Calculated properties

HSE06 on r²SCAN geometries predicts that an O atom (bonded to 3 In; 2.65 Å from the defect) at an O vacancy with one H 2.5 Å away (charge -1; as H on metal; the missing O was bonded to 3 In; the metals nearest to the vacant site are In at 1.7 Å, In at 2.0 Å, In at 2.5 Å, In at 3.3 Å and In at 4.0 Å) in amorphous In2O3 (remark: such values missed their lab check; a learned potential made the glass; it may ionize in a larger cell; metals trap two of the electrons, and in HSE06 such forms are almost never as stable as charge +1) has a ¹⁷O quadrupole coupling C_Q (eQV_zz/h) of 5.58 MHz.
DFT-r2SCAN gives an O atom (bonded to 1 In and 2 Ga at 1.86 to 2.15 Å) in amorphous oxide with a metal composition of In:Ga:Zn = 3:1:1 (pristine structure from quench run 8) (remark: such values missed their lab check; a learned potential made the glass) a ¹⁷O quadrupole coupling C_Q (eQV_zz/h) of 5.08 MHz and an asymmetry parameter of the nuclear quadrupole interaction of 0.45.
LAK on r²SCAN geometries gives an O atom (bonded to 2 In and 2 Zn; 2.95 Å from the defect) at interstitial H (charge -1; as H on metal; nearest metals Zn at 1.6 Å, Zn at 2.4 Å, In at 2.7 Å, In at 3.3 Å and In at 3.4 Å) in amorphous In-Zn-O with In:Zn = 2:1 (remark: such values missed their lab check; a learned potential made the glass; usually not the lowest form at this charge) a ¹⁷O quadrupole coupling C_Q (eQV_zz/h) of -2.09 MHz.
LAK on r²SCAN geometries predicts that an O atom (bonded to 1 In and 3 Zn; 3.14 Å from the defect) at an O vacancy with one H 3.6 Å away (charge -1; as H on metal; the missing O was bonded to 1 In and 3 Zn; the metals nearest to the vacant site are In at 2.0 Å, Zn at 2.1 Å, In at 2.4 Å, In at 2.6 Å and Zn at 3.1 Å) in amorphous In-Zn oxide (In:Zn = 1:1) (remark: such values missed their lab check; a learned potential made the glass; it may ionize in a larger cell; metals trap two of the electrons, and in HSE06 such forms are almost never as stable as charge +1) has a ¹⁷O quadrupole coupling C_Q (eQV_zz/h) of -2.79 MHz.